{"compound": "As2F2O6Zr", "space_group": "P-3m1, No. 164", "method": "HSE06+D3", "remark": "without LO-TO splitting", "ω_max(Γ) [cm^-1]": 1047}
{"compound": "CdHgS2", "space_group": "Cm, No. 8", "method": "hybrid DFT (HSE06)", "remark": "without LO-TO splitting", "ω_max(Γ) [cm^-1]": 294}
{"compound": "Ni2TeY2", "space_group": "P-6m2, No. 187", "method": "DFT (PBEsol)", "remark": "without LO-TO splitting", "ω_max(Γ) [cm^-1]": 257}
{"compound": "CoIrNi2Si2", "space_group": "P4mm, No. 99", "method": "DFT (r2SCAN)", "remark": "without LO-TO splitting", "ω_max(Γ) [cm^-1]": 480}